Calculated properties

formula; system; theory; remark; shortest distance from the molecule's Cl to an inhibitor's H [Å]; height of the precursor's Mo above the undisturbed layer's top heavy atom [Å]; net Bader charge of the adsorbed molecule [e]
pristine TiN(100); "MoCl5 adsorbed on a full inhibitor layer of 1,2-ethanedithiol (bound by ethanedithiol → C2H5S2* + ½ H2; 3.4 per nm²), 1.78 nm² cell"; r2SCAN+rVV10; "it binds more strongly between the inhibitors; its electronic state is in doubt; the adsorbed precursor is ionized, so this holds only at about one per cell; the reference layer relaxed to a lower form"; 2.65; 2.7; -0.87